Calculated properties

Ag3SiTe4 (I-42m); r2SCAN+rVV10; density of states at the Fermi energy including spin-orbit interaction 0.63 per eV per atom
V4Fe4Ir5 (I4/m); r²SCAN; density of states at the Fermi energy including spin-orbit interaction 0.79 per eV per atom; cohesion energy calculated with SO coupling 5.61 eV per atom
Au6GaAl2 (C2/c); r²SCAN; density of states at the Fermi energy including spin-orbit interaction 0.30 per eV per atom
Ca3AuGa3 (C2/m); r²SCAN; density of states at the Fermi energy including spin-orbit interaction 0.67 per eV per atom